Ga3AlP4 (P-43m), Cr on Al's site, an ordered alloy
functional: HSE
distance from the Cr atom to its nearest neighbour, P (charge -2): 2.40 Å
displacement of the Cr atom from the lattice site (charge -2): 0.00 Å